We ran PBEsol+SOC on hcp nickel and found that its density of states within about 0.2 eV of the Fermi energy is 1.971 states/eV per atom, its maximum atom-resolved spin moment is 0.639 μB and its max. abs. orbital moment on a single atom is 0.050 μB. Experiment gives Ni (fcc, Fm-3m) an ordered moment of 0.6 μB (for Ni, 0 K, neutron diffraction).
When ZnZr3N(110) (space group No. 63) (film thickness 6.4 Å) is calculated with HSEsol, the density of states within about 0.2 eV of the Fermi energy is 0.767 states/eV per atom.
We ran mBEEF on PtFeTi2 (space group No. 123) and found that its density of states within about 0.2 eV of the Fermi energy is 0.830 states/eV per atom and its ⟨vF⟩ is 2.593 10⁵ m/s.
We ran vdW-DF3-opt1 on LaBa3S4(110) (space group No. 13) (film thickness 11.1 Å) and found that its density of states within about 0.2 eV of the Fermi energy is 0.337 states/eV per atom.
We ran OFR2 on Ir2LaGe2 (space group No. 129) and found that its density of states within about 0.2 eV of the Fermi energy is 0.559 states/eV per atom.
When GaIrSrBa (space group No. 160) is calculated with HSEsol+SOC, the density of states within about 0.2 eV of the Fermi energy is 0.605 states/eV per atom and the ⟨vF⟩ is 3.243 10⁵ m/s.
We ran HSE06 on Au2Nb(001) (space group No. 63) (film thickness 9.6 Å) (remark: doubtful: the cells may differ in a second way, such as a distortion that only some of them made, so their differences needn't come from the stated change) and found that its density of states within about 0.2 eV of the Fermi energy is 0.371 states/eV per atom.
When Pd2Co3Fe(11-20) (space group No. 156) (film thickness 7.8 Å) is calculated with vdW-DF2, the density of states within about 0.2 eV of the Fermi energy is 0.969 states/eV per atom, the DOS spin polarization near EF is -66.58 % and the maximum atom-resolved spin moment is 2.882 μB.
We ran OFR2 on AgTeSe4(110) (space group No. 13) (film thickness 7.9 Å) and found that its density of states within about 0.2 eV of the Fermi energy is 0.441 states/eV per atom.
We ran PBEsol on the (100) surface of HfTi2N2 (space group Immm) (4.6 Å film) and found that its density of states within about 0.2 eV of the Fermi energy is 0.716 states/eV per atom.
When a film with its surfaces parallel to the (0001) planes of In3Pt2 (approximately 11 Å thick) is calculated with r2SCAN, the density of states within about 0.2 eV of the Fermi energy is 0.306 states/eV per atom.
When a film with its surfaces parallel to the (100) planes of Ga2Co2Sr (~10 Å thick, outermost Ga replaced by Cd) is calculated with r2SCAN (remark: doubtful), the density of states within about 0.2 eV of the Fermi energy is 0.544 states/eV per atom, the DOS spin polarization near EF is -2.74 % and the maximum atom-resolved spin moment is 1.864 μB.